First-principles data

When an O atom (neighbours In at 2.08 Å (which has 5 O), In at 2.11 Å (5 O), In at 2.11 Å (6 O)) in amorphous 2:1:2 indium-gallium-zinc oxide (non-defective cell, melt-quench realization 2, spectrum broadened by 1 eV, photon energies calibrated using the experimental ZnO peak) is calculated with LAK with a full core hole on r²SCAN geometries (remark: not checked against measurements; a learned potential made the glass), the peak cross-section of the O K-edge absorption (1st of 3 peaks) is 1.00 Mb, the peak cross-section of the O K-edge absorption (2nd of 3 peaks) is 0.65 Mb and the peak cross-section of the O K-edge absorption (3rd of 3 peaks) is 0.71 Mb. When an O atom (neighbours Ga at 1.85 Å (which has 4 O), Ga at 1.89 Å (4 O), Zn at 1.98 Å (4 O)) in amorphous In-Ga-Zn oxide (In:Ga:Zn = 1:3:2) (defect-free, quenched sample 1, 1 eV broadening, energy scale calibrated to ZnO's measured peak) is calculated with r²SCAN with half a core hole (remark: not checked against measurements; a learned potential made the glass), the peak cross-section of the O K-edge absorption (1st of 2 peaks) is 1.43 Mb and the peak cross-section of the O K-edge absorption (2nd of 2 peaks) is 0.77 Mb. When an O atom (of a hydroxyl; neighbours Ga at 1.93 Å (which has 4 O), Zn at 2.18 Å (4 O); H at 0.975 Å; 0.98 Å from the defect) at interstitial H (charge +1; as a hydroxyl; nearest metals Ga at 2.4 Å, Zn at 2.5 Å, Zn at 2.7 Å, Zn at 2.7 Å and Zn at 3.2 Å) in amorphous InGaZnO4 of low density (4.75 g/cm³) (1 eV broadening, energy scale calibrated to ZnO's measured peak) is calculated with r²SCAN with half a core hole (remark: not checked against measurements; a learned potential made the glass), the peak cross-section of the O K-edge absorption (1st of 2 peaks) is 1.07 Mb and the peak cross-section of the O K-edge absorption (2nd of 2 peaks) is 1.49 Mb. We ran LAK with a full core hole on r²SCAN geometries on an O atom (neighbours Zn at 1.88 Å (which has 4 O), Zn at 1.91 Å (4 O), Zn at 1.96 Å (4 O)) in a-In-Zn-O (cation ratio In:Zn = 1:3) (non-defective cell, melt-quench realization 1, spectrum broadened by 1 eV, photon energies calibrated using the experimental ZnO peak) (remark: not checked against measurements; a learned potential made the glass) and found that its peak cross-section of the O K-edge absorption (1st of 2 peaks) is 1.04 Mb and its peak cross-section of the O K-edge absorption (2nd of 2 peaks) is 0.65 Mb. We ran LAK with a full core hole on r²SCAN geometries on an O atom (of a hydroxyl; neighbours In at 2.15 Å (which has 5 O), In at 2.20 Å (6 O), Zn at 2.27 Å (5 O); H at 0.973 Å; 0.97 Å from the defect) at interstitial H (charge +1; as a hydroxyl; nearest metals Zn at 2.3 Å, In at 2.4 Å, In at 2.5 Å, Zn at 2.6 Å and In at 3.0 Å) in amorphous 5:1:6 indium-gallium-zinc oxide (broadened by 1 eV, energy scale aligned to the experimental peak of ZnO) (remark: not checked against measurements; a learned potential made the glass) and found that its peak cross-section of the O K-edge absorption (1st of 2 peaks) is 1.54 Mb and its peak cross-section of the O K-edge absorption (2nd of 2 peaks) is 0.92 Mb. We ran r²SCAN with half a core hole on an O atom (neighbours Ga at 1.85 Å (which has 4 O), Zn at 1.91 Å (4 O), In at 2.15 Å (6 O)) in amorphous 1:2:1 indium-gallium-zinc oxide (non-defective cell, melt-quench realization 1, spectrum broadened by 1 eV, photon energies calibrated using the experimental ZnO peak) (remark: not checked against measurements; a learned potential made the glass) and found that its peak cross-section of the O K-edge absorption (1st of 3 peaks) is 1.11 Mb, its peak cross-section of the O K-edge absorption (2nd of 3 peaks) is 1.19 Mb and its peak cross-section of the O K-edge absorption (3rd of 3 peaks) is 0.47 Mb. We ran LAK with a full core hole on r²SCAN geometries on an O atom (neighbours Ga at 1.85 Å (which has 4 O), Zn at 2.09 Å (5 O), In at 2.11 Å (6 O), Ga at 2.32 Å (5 O)) in amorphous 4:2:3 indium-gallium-zinc oxide (non-defective cell, melt-quench realization 1, spectrum broadened by 1 eV, photon energies calibrated using the experimental ZnO peak) (remark: not checked against measurements; a learned potential made the glass) and found that its peak cross-section of the O K-edge absorption (1st of 2 peaks) is 1.04 Mb and its peak cross-section of the O K-edge absorption (2nd of 2 peaks) is 0.69 Mb. We ran LAK with a full core hole on r²SCAN geometries on an O atom (neighbours Zn at 2.03 Å (which has 4 O), Zn at 2.03 Å (4 O), In at 2.13 Å (6 O), In at 2.25 Å (6 O)) in amorphous In-Ga-Zn oxide (In:Ga:Zn = 2:1:1) (defect-free, quenched sample 4, 1 eV broadening, energy scale calibrated to ZnO's measured peak) (remark: not checked against measurements; a learned potential made the glass) and found that its peak cross-section of the O K-edge absorption (1st of 4 peaks) is 0.91 Mb, its peak cross-section of the O K-edge absorption (2nd of 4 peaks) is 0.92 Mb, its peak cross-section of the O K-edge absorption (3rd of 4 peaks) is 0.93 Mb and its peak cross-section of the O K-edge absorption (4th of 4 peaks) is 0.36 Mb. We ran LAK with a full core hole on r²SCAN geometries on the mean spectrum of 8 random O atoms in amorphous 10:1:1 indium-gallium-zinc oxide (non-defective cell, melt-quench realization 4, spectrum broadened by 1 eV, photon energies calibrated using the experimental ZnO peak) (remark: not checked against measurements; a learned potential made the glass) and found that its peak cross-section of the O K-edge absorption (1st of 2 peaks) is 0.88 Mb and its peak cross-section of the O K-edge absorption (2nd of 2 peaks) is 0.64 Mb. We ran LAK with a full core hole on r²SCAN geometries on an O atom (neighbours Zn at 1.92 Å (which has 4 O), Zn at 1.92 Å (4 O), In at 2.24 Å (5 O), In at 2.44 Å (6 O)) in amorphous In-Zn oxide (In:Zn = 1:1) (defect-free, quenched sample 2, 1 eV broadening, energy scale calibrated to ZnO's measured peak) (remark: not checked against measurements; a learned potential made the glass) and found that its peak cross-section of the O K-edge absorption (1st of 3 peaks) is 0.94 Mb, its peak cross-section of the O K-edge absorption (2nd of 3 peaks) is 0.97 Mb and its peak cross-section of the O K-edge absorption (3rd of 3 peaks) is 0.44 Mb. We ran r²SCAN with a full core hole on an O atom (neighbours Ga at 1.81 Å (which has 4 O), Ga at 1.87 Å (4 O), Zn at 1.95 Å (4 O)) in amorphous 4:1:1 indium-gallium-zinc oxide (non-defective cell, melt-quench realization 2, spectrum broadened by 1 eV, photon energies calibrated using the experimental ZnO peak) (remark: not checked against measurements; a learned potential made the glass) and found that its peak cross-section of the O K-edge absorption (the only peak) is 1.41 Mb. When an O atom (neighbours Ga at 1.86 Å (which has 5 O), Ga at 1.86 Å (4 O), In at 2.26 Å (6 O), In at 2.53 Å (7 O)) in a-In-Ga-O (cation ratio In:Ga = 1:1) (non-defective cell, melt-quench realization 4, spectrum broadened by 1 eV, photon energies calibrated using the experimental ZnO peak) is calculated with r²SCAN with a full core hole (remark: not checked against measurements; a learned potential made the glass), the peak cross-section of the O K-edge absorption (1st of 3 peaks) is 1.11 Mb, the peak cross-section of the O K-edge absorption (2nd of 3 peaks) is 1.00 Mb and the peak cross-section of the O K-edge absorption (3rd of 3 peaks) is 0.58 Mb. When an O atom (neighbours Ga at 1.82 Å (which has 4 O), Zn at 1.89 Å (4 O), Zn at 2.03 Å (4 O)) in amorphous 1:1:2 indium-gallium-zinc oxide (non-defective cell, melt-quench realization 3, spectrum broadened by 1 eV, photon energies calibrated using the experimental ZnO peak) is calculated with r²SCAN with half a core hole (remark: not checked against measurements; a learned potential made the glass), the peak cross-section of the O K-edge absorption (the only peak) is 1.46 Mb. We ran LAK with a full core hole on r²SCAN geometries on an O atom (neighbours Zn at 1.91 Å (which has 4 O), In at 2.03 Å (4 O), In at 2.12 Å (5 O)) in amorphous In-Ga-Zn oxide (In:Ga:Zn = 3:1:2) (defect-free, quenched sample 3, 1 eV broadening, energy scale calibrated to ZnO's measured peak) (remark: not checked against measurements; a learned potential made the glass) and found that its peak cross-section of the O K-edge absorption (1st of 2 peaks) is 0.93 Mb and its peak cross-section of the O K-edge absorption (2nd of 2 peaks) is 0.77 Mb. When an O atom (of a hydroxyl; neighbours Zn at 2.03 Å (which has 4 O), Zn at 2.11 Å (5 O), In at 2.28 Å (5 O); H at 1.002 Å; 1.0 Å from the defect) at interstitial H (charge +1; as a hydroxyl; nearest metals Zn at 2.4 Å, Zn at 2.5 Å, Zn at 2.7 Å, Ga at 2.9 Å and In at 2.9 Å) in amorphous In-Ga-Zn oxide (In:Ga:Zn = 1:3:6) (1 eV broadening, energy scale calibrated to ZnO's measured peak) is calculated with r²SCAN with a full core hole (remark: not checked against measurements; a learned potential made the glass), the peak cross-section of the O K-edge absorption (1st of 3 peaks) is 1.18 Mb, the peak cross-section of the O K-edge absorption (2nd of 3 peaks) is 1.60 Mb and the peak cross-section of the O K-edge absorption (3rd of 3 peaks) is 0.39 Mb. When an O atom (of a hydroxyl; neighbours Zn at 2.05 Å (which has 4 O), Zn at 2.05 Å (4 O), Zn at 2.15 Å (4 O); H at 0.987 Å; 0.99 Å from the defect) at interstitial H (charge +1; as a hydroxyl; nearest metals Zn at 2.5 Å, Zn at 2.5 Å, Zn at 2.6 Å, Zn at 2.7 Å and Ga at 3.2 Å) in amorphous 1:1:4 indium-gallium-zinc oxide (broadened by 1 eV, energy scale aligned to the experimental peak of ZnO) is calculated with r²SCAN with a full core hole (remark: not checked against measurements; a learned potential made the glass), the peak cross-section of the O K-edge absorption (1st of 3 peaks) is 1.27 Mb, the peak cross-section of the O K-edge absorption (2nd of 3 peaks) is 1.52 Mb and the peak cross-section of the O K-edge absorption (3rd of 3 peaks) is 0.44 Mb. When an O atom (neighbours Zn at 1.97 Å (which has 4 O), In at 2.11 Å (5 O), In at 2.16 Å (6 O), In at 2.52 Å (6 O)) in amorphous 5:1:3 indium-gallium-zinc oxide (non-defective cell, melt-quench realization 1, spectrum broadened by 1 eV, photon energies calibrated using the experimental ZnO peak) is calculated with r²SCAN with a full core hole (remark: not checked against measurements; a learned potential made the glass), the peak cross-section of the O K-edge absorption (1st of 3 peaks) is 0.90 Mb, the peak cross-section of the O K-edge absorption (2nd of 3 peaks) is 0.92 Mb and the peak cross-section of the O K-edge absorption (3rd of 3 peaks) is 0.43 Mb. We ran r²SCAN with a full core hole on an O atom (neighbours In at 2.07 Å (which has 5 O), In at 2.10 Å (5 O), In at 2.24 Å (6 O), In at 2.33 Å (6 O)) in amorphous 3:1:1 indium-gallium-zinc oxide (non-defective cell, melt-quench realization 1, spectrum broadened by 1 eV, photon energies calibrated using the experimental ZnO peak) (remark: not checked against measurements; a learned potential made the glass) and found that its peak cross-section of the O K-edge absorption (1st of 2 peaks) is 1.13 Mb and its peak cross-section of the O K-edge absorption (2nd of 2 peaks) is 0.64 Mb.